Compound & Space group & Case & Theory & Result & measured \\
\hline
Tl2AgCuS2 & Pccm, No. 49 & element: Cu & PBEsol, harmonic & minimum PBEsol ω_opt at Γ (< 0 if imaginary) 34 cm-1; highest zone-centre vibrational frequency in PBEsol neglecting LO–TO splitting 247 cm-1; lowest phonon frequency at cell-doubling q-points (PBEsol, negative if imaginary) 10 cm-1; largest imaginary phonon frequency from PBEsol (shown as negative, 0 if none) 0 cm-1; maximum phonon frequency (PBEsol) 247 cm-1; centroid of the PBEsol phonon density of states 102 cm-1 & - \\
Ag2MgGeTe4 & I-4, No. 82 & - & r2SCAN+rVV10 & highest hole effective mass in any crystal direction 0.64 m_e; VB1–VB2 splitting at the VBM 0.12 eV; minimum energy separation to the next conduction band for states near the CBM 1.29 eV; smallest energy separation to the next band among states near the valence band maximum 0.06 eV; m*_max (electrons and holes, all directions) 0.64 m_e & - \\
BaCuSbF & P4/nmm & - & r2SCAN+rVV10 & magnetic moment 0.0 μB per atom & - \\
AgCuThTe3 & Cmcm & - & r2SCAN+rVV10 & magnetic moment 0.0 μB per atom & - \\
CaPb2P2 & P63/mmc, No. 194 & - & r2SCAN+rVV10, averaged at 300 K & average hole effective mass 0.24 m_e & - \\
LiYCu2O4 & P4/mmm & - & r²SCAN & calculated VBM–CBM gap 0.2 eV & - \\
CuAu-type NaBi & - & - & r²SCAN & mass density 6.82 g/cm3; formation energy with respect to competing phases -45 meV/atom; cohesive energy per atom 2.07 eV atom⁻¹; DOS(EF) 0.33 per eV per atom & density 6.65 g/cm³ (X-ray) \\
SrZnBi2 & I4/mmm, No. 139 & - & r2SCAN+rVV10 & solar absorption efficiency of a flat surface 48 %; LSPR quality factor −ε′/ε″ (λ = 555 nm) 0.00; reflectance at 555 nm 42 %; luminous transmittance in daylight (10 nm film) 30 %; reflectance contrast between polarisations at 555 nm 1 points; middle principal plasma frequency normalised by the highest 1 & - \\
Tl4CaF6 & R-3, No. 148 & - & r²SCAN & ΔEf -2.5 eV atom⁻¹ & - \\
BiSF & P4/nmm, No. 129 & - & r2SCAN+rVV10 & ΔEf -1.4 eV atom⁻¹ & - \\
Rh3Pb & Pm-3m & - & r²SCAN & mass density 13.54 g/cm3; cohesive energy per atom 4.72 eV atom⁻¹; DOS(EF) 1.054 per eV per atom & - \\
Ba2HfO4 & I4/mmm, No. 139 & - & r²SCAN & magnetic moment 0.0 μB per atom & - \\